DFT results

strontium pentafluoroaluminate [C2/c, #15]; r2SCAN; nearest neighbours (Al–F) 1.75 Å; nearest neighbours (Sr–F) 2.37 Å
Mo5SiB2 [I4/mcm]; r2SCAN; nearest neighbours (B–B) 2.04 Å; nearest neighbours (Mo–B) 2.32 Å; nearest neighbours (Mo–Si) 2.56 Å
Ti-V-Fe compound TiV6Fe2 [C2/m, #12]; r2SCAN; nearest neighbours (V–Fe) 2.48 Å; nearest neighbours (V–V) 2.51 Å; nearest neighbours (Ti–Fe) 2.55 Å
BaCdOS [P6_3mc, #186]; r2SCAN; nearest neighbours (Cd–O) 2.12 Å; nearest neighbours (Ba–O) 2.55 Å; nearest neighbours (Cd–S) 2.60 Å
La-Ga-Al compound La3Ga4Al2 [C2/m, #12]; r2SCAN; nearest neighbours (Ga–Ga) 2.50 Å; nearest neighbours (Ga–Al) 2.51 Å; nearest neighbours (La–Ga) 3.32 Å
Nb6VSn [Cmmm]; r2SCAN; nearest neighbours (Nb–V) 2.71 Å; nearest neighbours (Nb–Nb) 2.82 Å; nearest neighbours (Nb–Sn) 2.87 Å
Sr-Au-Al compound Sr3Au4Al2 [C2/m, #12]; r2SCAN; nearest neighbours (Au–Al) 2.58 Å; nearest neighbours (Sr–Au) 3.14 Å
Co-Ru-Zn-Sn compound CoRuZnSn [F-43m, #216]; r2SCAN; nearest neighbours (Co–Sn) 2.65 Å; nearest neighbours (Co–Zn) 2.65 Å; nearest neighbours (Ru–Zn) 2.65 Å
Pt2InGe (platinum indium germanide) [Pmmn, #59]; r2SCAN; nearest neighbours (Pt–Ge) 2.54 Å; nearest neighbours (Pt–In) 2.79 Å
Cs8Au4HCl3 [R-3m, #166]; r²SCAN+rVV10; nearest neighbours (Cs–H) 3.34 Å; nearest neighbours (Cs–Cl) 3.44 Å; nearest neighbours (Cs–Au) 3.54 Å
CdAu2O4 (cadmium gold oxide) [I4_1/a, #88]; r2SCAN; nearest neighbours (Au–O) 2.01 Å; nearest neighbours (Cd–O) 2.38 Å
Sc4CS2 [Cmmm, #65]; r2SCAN; nearest neighbours (Sc–C) 2.27 Å; nearest neighbours (Sc–S) 2.54 Å
Rb2La2NpS6 [C2/m]; r²SCAN+rVV10; nearest neighbours (Np–S) 2.70 Å; nearest neighbours (La–S) 2.88 Å; nearest neighbours (Rb–S) 3.35 Å
BaHgS2 (barium mercury sulfide) [Pmc2_1, #26]; r²SCAN+rVV10; nearest neighbours (Hg–S) 2.35 Å; nearest neighbours (Ba–S) 3.16 Å
Mg2Ga [P-62c]; r2SCAN; nearest neighbours (Mg–Ga) 2.75 Å
TlInSnBr4 (thallium indium tin bromide) [Cmcm, #63]; r²SCAN+rVV10; nearest neighbours (Sn–Br) 2.85 Å; nearest neighbours (In–Br) 2.86 Å; nearest neighbours (Tl–Br) 3.08 Å
Na2Co(PO4)F [Pbcn, #60]; r²SCAN+U; nearest neighbours (P–O) 1.52 Å; nearest neighbours (Co–O) 2.05 Å; nearest neighbours (Co–F) 2.08 Å; nearest neighbours (Na–O) 2.28 Å; nearest neighbours (Na–F) 2.31 Å
C17H15NO2 [P-1, #2]; r²SCAN+rVV10; nearest neighbours (C–H) 1.08 Å; nearest neighbours (C–O) 1.23 Å; nearest neighbours (C–C) 1.35 Å; nearest neighbours (C–N) 1.38 Å
CsBaTaS4 (cesium barium tantalum sulfide) [P2_1/m, #11]; r²SCAN+rVV10; nearest neighbours (Ta–S) 2.26 Å; nearest neighbours (Ba–S) 3.17 Å; nearest neighbours (Cs–S) 3.58 Å
Mg3Ag4In [P4/mmm]; r2SCAN; nearest neighbours (Mg–Ag) 2.85 Å; nearest neighbours (Ag–In) 2.91 Å
La-Y-Ag compound La2YAg2 [P4/mbm, #127]; r2SCAN; nearest neighbours (Ag–Ag) 3.00 Å; nearest neighbours (La–Ag) 3.17 Å; nearest neighbours (Y–Ag) 3.39 Å
Sc4Zr2Ge3C3 [C2/c, #15]; r2SCAN; nearest neighbours (Zr–C) 2.24 Å; nearest neighbours (Sc–C) 2.29 Å; nearest neighbours (Ge–Ge) 2.80 Å
C14H10Br2Cu2N4 [P21/c]; r²SCAN+rVV10; nearest neighbours (C–H) 1.08 Å; nearest neighbours (C–N) 1.33 Å; nearest neighbours (C–C) 1.38 Å; nearest neighbours (Cu–N) 1.93 Å; nearest neighbours (Cu–Br) 2.41 Å
HfCo3B [Pm-3m]; r2SCAN; nearest neighbours (Co–B) 1.92 Å; nearest neighbours (Hf–Co) 2.72 Å
Ti3CSb [Cmcm, #63]; r2SCAN; nearest neighbours (Ti–C) 2.13 Å; nearest neighbours (Ti–Sb) 2.81 Å
LaY2AlO (lanthanum yttrium aluminum oxide) [P4/mmm, #123]; r2SCAN; nearest neighbours (Y–O) 2.38 Å; nearest neighbours (La–O) 2.50 Å; nearest neighbours (La–Al) 3.37 Å
Y10SiSb5 [Pmc2_1, #26]; r²SCAN+rVV10; nearest neighbours (Y–Si) 2.84 Å; nearest neighbours (Y–Sb) 2.98 Å
Tb-Mn compound Tb6Mn23 [Fm-3m, #225]; r2SCAN; nearest neighbours (Mn–Mn) 2.60 Å; nearest neighbours (Tb–Mn) 3.12 Å
Y4UP5 (yttrium uranium phosphide) [Immm, #71]; r2SCAN; nearest neighbours (U–P) 2.82 Å; nearest neighbours (Y–P) 2.82 Å
BaCuSnP (barium copper tin phosphide) [P4/nmm, #129]; r²SCAN+rVV10; nearest neighbours (Cu–P) 2.39 Å; nearest neighbours (Sn–Sn) 2.92 Å; nearest neighbours (Ba–P) 3.27 Å
LiTlZnSe2 (lithium thallium zinc selenide) [C2/m, #12]; r2SCAN; nearest neighbours (Zn–Se) 2.47 Å; nearest neighbours (Li–Se) 2.52 Å; nearest neighbours (Tl–Se) 3.19 Å
C18H16O5 [P-1]; r²SCAN+rVV10; nearest neighbours (C–H) 1.08 Å; nearest neighbours (C–O) 1.23 Å; nearest neighbours (C–C) 1.35 Å